First-principles data

Mo₂GeSi₃ (space group Amm2, orthorhombic), ε_[100] = +0.8%, uniaxial by SevenNet-0 (machine-learned potential) => energy relative to the unstrained cell 0.344 meV/atom, uniaxial stress, positive in tension 0.973 GPa
WS₂ (space group P6₃/mmc, hexagonal), +1% (0001) biaxial strain by GFN1-xTB (tight binding) => energy relative to the unstrained cell 2.479 meV/atom, mean in-plane stress, positive in tension 2.295 GPa